r²SCAN gives the Mg_Si substitutional defect at the (110) twin boundary of MnP-type NiSi (2.94 solute atoms/nm²) a shortest Mg–Ni interatomic distance of 2.47 Å, a shortest Mg–Si interatomic distance of 2.56 Å, a Q_Bader of solute Mg of 1.60 e and an increase in normal expansion over the pure, solute-free grain boundary of 0.04 Å.
r²SCAN gives Mg substituting for Ni at the Σ3 (112)[1-10] symmetric tilt grain boundary in CsCl-type NiAl (2.49 solute atoms/nm²) a shortest Mg–Ni interatomic distance of 2.46 Å, a shortest Mg–Al interatomic distance of 2.57 Å, a Q_Bader of solute Mg of 1.56 e and an increase in normal expansion over the pure, solute-free grain boundary of 0.13 Å.